Simulation summary

Formula	Space group	Case	Method	Remark	Result
orthorhombic CuAsS2	Pnma, orthorhombic	-	r²SCAN	-	net magnetization 0.0 Bohr magnetons per atom
HfZrIr2Sb2	P-4m2	-	Meep, on r2SCAN with the gap of HSE06	-	extinction ratio of the wire-grid polariser at a wavelength of 365 nm 53.5 dB; wire grid polarizer transmission (365 nm) 44 %
monoclinic SnPtO4	P2/m, monoclinic	-	r²SCAN	-	cell volume per atom 11 Å³/atom
orthorhombic Mg2Sr2Li5O2F9	Cmcm, orthorhombic	-	r²SCAN	-	net magnetization 0.0 Bohr magnetons per atom
Cs5SnBi2P	P21/c	-	r2SCAN+rVV10	-	formation energy per atom -0.5 eV/atom
orthorhombic GaZn2PN4	Pmn21, orthorhombic	-	HSE06	-	cell volume per atom 11 Å³/atom
(0 0 1) tetragonal Ag2Zr surface	I4/mmm, tetragonal	-	r²SCAN	-	E_vac − EF 4.5 eV
monoclinic MoZr5	C2/m, monoclinic	-	r²SCAN	-	G 42 GPa; Young modulus 110 GPa
monoclinic ScSbO4	P21/c, monoclinic	-	r2SCAN, Reuss's bound at 300 K	-	r2SCAN-calculated K_Reuss at room temperature 186.6 GPa
orthorhombic HZO	Cmmm, orthorhombic	-	PBE0	-	cell volume per atom 13 Å³/atom
hexagonal WTaAs2	P-6m2, hexagonal	-	r²SCAN	-	cell volume per atom 17 Å³/atom
BeAu2SiTe4	I-4	(110) surface	r²SCAN	-	surface energy γ 0.3 J/m^2
orthorhombic AlIn3GeSiAs4	Pmn21, orthorhombic	-	HSE06	-	theoretical energy band gap 1.1 eV
chalcopyrite BeSiP2	-	-	HSE06	-	theoretical minimum direct energy gap 1.87 eV
triclinic Al9O14NF2	P-1, triclinic	-	HSE06	-	theoretical minimum direct energy gap 4.65 eV
RbTlEr4Ta2W4O24	P2	-	PBE0	4f levels left out	theoretical energy band gap 5.2 eV